formula	space group	case	method	remark	result
acetic acid adsorbed on Si(100)-(2×1), with one H on each dimer atom	-	coverage 0.85 per nm², reacted: 1 of its O on 1 Si, 1 of its C on 1 Si, inserted into a surface bond, and in the surface 1 Si-Si bond opened	r2SCAN+rVV10	not checked against measurements; other products may be lower	reactive chemisorption energy, gas-phase reference (negative = exothermic) -0.67 eV
surface step CHCHCHCHCCHC* + O* → CCHCHCHCCHC* + OH* on the (111) face of rhodium	-	-	r2SCAN+rVV10//rev-vdW-DF2	the same calculation in rev-vdW-DF2 missed its lab check; the slab's lower magnetic state isn't used	reaction barrier referenced to the separately adsorbed reactants 1.46 eV
gas-phase ion-pair formation e⁻ + ZnEt(NiPr2) → Zn(NiPr2)⁻ + C2H5⁺ + e⁻	-	-	r2SCAN-D4//ωB97X-D3(BJ)	not checked against measurements	0 K thermochemical limit for the reaction 9.83 eV
hexagonal Ti₃Rh₂In₃	P6̄2m	after r2SCAN structural relaxation	r2SCAN + SOC + Boltzmann transport with a constant mean free path	not checked against measurements	transverse orbital magnetoresistance ratio averaged over three axes for field times mean free path of 100 T nm 2.3 %; transverse orbital magnetoresistance ratio averaged over three axes for field times mean free path of 1000 T nm 69 %; three-axis-averaged longitudinal orbital magnetoresistance at Bλ = 100 T·nm 0.72 %; three-axis-averaged longitudinal orbital magnetoresistance at Bλ = 1000 T·nm 11 %
reaction of WOCl₄ with HCOOH to form WO(HCOO)Cl₃ and HCl in the gas phase	-	-	transition-state theory with Eckart tunneling on ωB97M-V//ωB97X-D3(BJ)	this method missed its lab check on rates; overstated, as the saddle lies below the reactants	log10 k at 100 °C (high-pressure limit, k in cm³ molecule⁻¹ s⁻¹) -12.7; log10 k at 200 °C (high-pressure limit, k in cm³ molecule⁻¹ s⁻¹) -12.9; log10 k at 300 °C (high-pressure limit, k in cm³ molecule⁻¹ s⁻¹) -13.0; log10 k at 400 °C (high-pressure limit, k in cm³ molecule⁻¹ s⁻¹) -13.1
N₂ on an initially clean TiO₂(101) surface, anatase polymorph	-	intact molecule, surface coverage 0.86 nm^-2	rev-vdW-DF2//r2SCAN+rVV10	-	adsorption energy, defined as E(adsorbate/surface) − E(surface) − E(free adsorbate) -0.27 eV
gas-phase dissociative electron attachment e⁻ + AlMe2Br → AlMeBr + CH3⁻	-	-	PBE0-D3(BJ)//ωB97X-D3(BJ)	not checked against measurements	0 K thermochemical limit for the reaction 3.44 eV
HfRh	Pm-3m	r2SCAN structure	LAK	the lattice has imaginary phonons at 295 K in one or more functionals	Fermi velocity averaged over the Fermi surface 6.40 ×10⁵ m/s
the reaction cyclo[C(CH2CH3)CH2CH2CHCHCH]* → cyclo[C(CH2CH3)CH2CHCHCHCH]* + H* on Ru(10-11)	-	-	optB88-vdW//rev-vdW-DF2	the same calculation in rev-vdW-DF2 missed its lab check	transition-state energy relative to the adsorbed reactant 0.01 eV; saddle-point energy with respect to the gaseous reactant -2.65 eV
amorphous mixed oxide of indium, gallium and zinc in the atomic proportions 2:1:1	-	In atom (with a share of the trapped electrons; neighbours O at 2.09, 2.20, 2.21 and 2.30 Å; nearest metal In at 2.90 Å; 2.8 Å from the defect) at an O vacancy holding one H (charge -1; as H on metal; the missing O was bonded to 3 In and 1 Zn; nearest metals Zn at 1.9 Å, In at 2.2 Å, In at 2.2 Å, In at 2.8 Å and Zn at 3.5 Å)	LAK on r2SCAN geometries	such values missed their lab check, which had only other elements; a learned potential made the glass; it may ionize in a larger cell; metals trap two of the electrons, and in HSE06 such forms are almost never as stable as charge +1	indium-115 quadrupolar coupling C_Q 371 MHz; EFG asymmetry parameter η 0.15
4H-silicon carbide	-	Rh_C defect, 4H phase, carbon k position, q = +1, 1×10²⁶ defects/m³, no scattering by free electrons or holes	r2SCAN + T-matrix and Boltzmann transport	this method missed its lab check on dopants that give free carriers; the defect's scattering is probably a little low	average rate of phonon scattering by defects at 2 THz from bond-stiffness changes alone 0.41 ns⁻¹; average rate of phonon scattering by defects at 3 THz from bond-stiffness changes alone 33 ns⁻¹; average rate of phonon scattering by defects at 4 THz from bond-stiffness changes alone 20 ns⁻¹; average rate of phonon scattering by defects at 6 THz from bond-stiffness changes alone 30 ns⁻¹; average rate of phonon scattering by defects at 8 THz from bond-stiffness changes alone 150 ns⁻¹; average rate of phonon scattering by defects at 12 THz from bond-stiffness changes alone 130 ns⁻¹
CH2 adsorbed on bare C54-TiSi2(001)	-	coverage 0.64 per nm², intact	r2SCAN+rVV10	the thin slab distorts; the surface is metastable, as it has a lower form	deformation energy of the surface 0.21 eV; adsorbate distortion energy 0.51 eV; interaction energy of the strained adsorbate and surface in the distortion/interaction analysis -5.26 eV; E_ads,nl (nonlocal dispersion part of the adsorption energy) -0.14 eV; ΔE_ZPE on adsorption 0.17 eV; highest harmonic ν̃ of the adsorbate 2894 cm-1